[hybrid DFT (HSE06)] nickel palladium zinc arsenide Ni₃PdZn₄As₄ in No. 215: atomic volume = 15.5 Å3/atom
[DFT (PBEsol)] V₄Ni intermetallic in No. 12: atomic volume = 12.3 Å3/atom